DFT results

dissociation of adsorbed CCHCHO into adsorbed CCHCO and H on Co(0001)
functional: harmonic transition-state theory on r2SCAN+rVV10//rev-vdW-DF2
remark: the same calculation in rev-vdW-DF2 missed its lab check on barriers
log10 kf(200 °C) in s⁻¹: 8.1
log10 kf(300 °C) in s⁻¹: 8.9
log10 kf(400 °C) in s⁻¹: 9.5
base-10 logarithm of the per-site reverse rate constant in s⁻¹ at 300 °C and unit coverages: 8.9

CC(O)O* → CO₂* + C* on Cu(111)
functional: harmonic transition-state theory on r2SCAN+rVV10//rev-vdW-DF2
remark: the same calculation in rev-vdW-DF2 missed its lab check on barriers
log10 kf(200 °C) in s⁻¹: 5.4
log10 kf(300 °C) in s⁻¹: 6.9
log10 kf(400 °C) in s⁻¹: 7.9
base-10 logarithm of the per-site reverse rate constant in s⁻¹ at 300 °C and unit coverages: 8.9

the reaction SiHCl* → SiCl* + H* on Mo(321)
functional: harmonic transition-state theory on r2SCAN+rVV10//rev-vdW-DF2
remark: the same calculation in rev-vdW-DF2 missed its lab check on barriers
log10 kf(200 °C) in s⁻¹: 12.9
log10 kf(300 °C) in s⁻¹: 13.0
log10 kf(400 °C) in s⁻¹: 13.0
base-10 logarithm of the per-site reverse rate constant in s⁻¹ at 300 °C and unit coverages: 8.0

the reaction W((CH3)3CN)2(N(CH3)2)2* + H* → W((CH3)3CN)2(N(CH3)2)* + HN(CH3)2* on W(110)
functional: harmonic transition-state theory on RPBE//rev-vdW-DF2
log10 of the site-normalized forward rate constant in s⁻¹ at unit coverages, 200 °C: 0.7
log10 of the site-normalized forward rate constant in s⁻¹ at unit coverages, 300 °C: 3.1
log10 of the site-normalized forward rate constant in s⁻¹ at unit coverages, 400 °C: 4.8
base-10 logarithm of the per-site reverse rate constant in s⁻¹ at 300 °C and unit coverages: -5.2

dissociation of adsorbed CH₃CH₂C to adsorbed CH₃CHC and H on Sc/Si-terminated ScSi(010) (unit cell with c < a < b)
functional: harmonic transition-state theory on RPBE//rev-vdW-DF2
remark: the program warned about an electronic state
log10 kf(200 °C) in s⁻¹: 6.0
log10 kf(300 °C) in s⁻¹: 7.3
log10 kf(400 °C) in s⁻¹: 8.2

the reaction Ru(cymene)(chd)* → Ru(cyclo[CH2CHCHCHCHCH])(cymene)* + H* on Ru(0001) precovered with 5.0 H per nm², 1.59 nm² cell, chd: 1,3-cyclohexadiene, cymene: p-cymene
functional: harmonic transition-state theory on RPBE//rev-vdW-DF2
remark: the search may have missed a lower arrangement of the layer; may be too fast, as any rise to the separated fragments isn't counted; the reactant is unbound in this method, so this means little
log10 kf(200 °C) in s⁻¹: 13.0
log10 kf(300 °C) in s⁻¹: 13.1
log10 kf(400 °C) in s⁻¹: 13.1

elementary step CH₃C(O)O* + O* → CH₂C(O)O* + OH* on Ir(211)
functional: harmonic transition-state theory on optB88-vdW//rev-vdW-DF2
remark: the same calculation in rev-vdW-DF2 missed its lab check on barriers
log10 of the site-normalized forward rate constant in s⁻¹ at unit coverages, 200 °C: -9.7
log10 of the site-normalized forward rate constant in s⁻¹ at unit coverages, 300 °C: -6.0
log10 of the site-normalized forward rate constant in s⁻¹ at unit coverages, 400 °C: -3.4
base-10 logarithm of the per-site reverse rate constant in s⁻¹ at 300 °C and unit coverages: 0.4

the reaction Cu(CH3)* → Cu* + CH3* on Al-terminated θ-CuAl2(001)
functional: harmonic transition-state theory on RPBE//rev-vdW-DF2
remark: the saddle has no imaginary mode on a rigid slab
log10 kf(200 °C) in s⁻¹: 6.3
log10 kf(300 °C) in s⁻¹: 7.2
log10 kf(400 °C) in s⁻¹: 7.8

breakdown of CH₃NC(CH₃)NC already adsorbed on Al/Rh-terminated RhAl(110) into CH₃CNCH₃* and CN*
functional: harmonic transition-state theory on RPBE//rev-vdW-DF2
log10 kf(200 °C) in s⁻¹: -0.9
log10 kf(300 °C) in s⁻¹: 1.4
log10 kf(400 °C) in s⁻¹: 3.0

CN(ads) → C(ads) + N(ads) on Al₃Sc(111) with Al/Sc termination
functional: harmonic transition-state theory on RPBE//rev-vdW-DF2
remark: the surface itself rearranges
log10 kf(200 °C) in s⁻¹: 4.1
log10 kf(300 °C) in s⁻¹: 5.7
log10 kf(400 °C) in s⁻¹: 6.8

the reaction Mo(NH)F4* → MoNF4* + H* on Mo/N-terminated β-Mo2N(001)
functional: harmonic transition-state theory on r2SCAN+rVV10//rev-vdW-DF2
remark: the same calculation in rev-vdW-DF2 missed its lab check on barriers
log10 kf(200 °C) in s⁻¹: 0.1
log10 kf(300 °C) in s⁻¹: 2.5
log10 kf(400 °C) in s⁻¹: 4.1
base-10 logarithm of the per-site reverse rate constant in s⁻¹ at 300 °C and unit coverages: 2.4

Si₃H₈* dissociation to SiH₃SiH₂* and SiH₃* on the silicon-terminated hexagonal MoSi₂(101̄1) surface
functional: harmonic transition-state theory on RPBE//rev-vdW-DF2
remark: a lower path, on which other bonds change too, may exist; further bonds break past the saddle; the reactant is unbound in this method, so this means little
log10 kf(200 °C) in s⁻¹: -2.3
log10 kf(300 °C) in s⁻¹: 0.1
log10 kf(400 °C) in s⁻¹: 1.8